Simulation summary

1. β-Ge3N4 (P63/m), at 15 GPa: OFR2 volume 12 Å³ per atom
2. rhombohedral In6AlAs6Sb (R3m, no. 160), at 4 GPa: DFT-PBEsol volume 27 Å³ per atom
3. K2ThI6 (P-31m): HSE06+D3(BJ) electron effective mass 1.27 electron masses
4. monoclinic ScInAl2N4 (C2/m, no. 12), +2% biaxial strain in the (001) plane: DFT-r2SCAN energy relative to the unstrained cell 10.21 meV/atom, mean in-plane stress, positive in tension 8.009 GPa